DFT results

formula & space group & theory & result \\
\hline
BaAmF5 & C2/c & HSE & calculated band gap 3.79 eV \\
monoclinic C12H12CdN10O2 & P21/c, monoclinic & r2SCAN+rVV10 & bulk over shear modulus 2.48; longitudinal sound speed 4.50 km/s; transverse sound speed 2.30 km/s; mean sound speed 2.58 km/s; Debye temperature 362 K; minimum lattice thermal conductivity 1.1 W/(m K) \\
monoclinic Rb2Fr3AtO6 & C2/m, monoclinic & r²SCAN & mean Bader basin volume (Fr) 37.4 Å³; mean Bader basin volume (Rb) 26.1 Å³; mean Bader basin volume (At) 11.8 Å³; mean Bader basin volume (O) 16.9 Å³ \\
triclinic VGaTl2Cl6 & P-1, triclinic & HSE & calculated least direct gap 2.07 eV; calculated band gap with spin-orbit coupling 2.06 eV \\
cubic U3MnK4S12 & Im-3m, cubic & r2SCAN+rVV10 & volume 25.9 Å³ per atom \\
monoclinic ZrAgRbSe2S & P21/m, monoclinic & r2SCAN+rVV10 & band centre from the valence band top (filled shells, Se 4p) -2.62 eV; electrons per atom (filled shells, S 3p) 4.8; band centre from the valence band top (filled shells, S 3p) -3.17 eV \\
hexagonal Pt3Pd3Mo & P63/m, hexagonal & r²SCAN & interband ε2 (3 eV) 20; interband ε2 (5 eV) 6.2 \\
trigonal Zn2PtSc3 & P-3m1, trigonal & r²SCAN & bulk modulus 103 GPa \\
CsEuFeO3 & Cmcm & r2SCAN+U & nearest neighbours (Fe–O) 1.88 Å; nearest neighbours (Eu–O) 2.41 Å; nearest neighbours (Cs–O) 3.21 Å \\
monoclinic MnCuAg2O4 & P2/m, monoclinic & r2SCAN+U & hole mass (along a) 1.4 m_e; hole mass (along b) 2.4 m_e \\
FrGdSe2 & R-3m & r2SCAN+rVV10 & electron density of states mass 0.96 m_e; effective density of conduction states at 300 K 2.3e+19 per cm³; distance to the next conduction band of its spin 0.28 eV; hole mass 0.93 m_e; hole density of states mass 1.8 m_e; effective density of valence states at 300 K 6e+19 per cm³ \\
trigonal Ni2SrK3F9 & P-3m1, trigonal & r2SCAN+U & electron density of states mass 20 m_e; effective density of conduction states at 300 K 2.2e+21 per cm³; distance to the next conduction band of its spin 0.06 eV; hole density of states mass 45 m_e; effective density of valence states at 300 K 7.5e+21 per cm³; distance to the next valence band of its spin 0.00 eV \\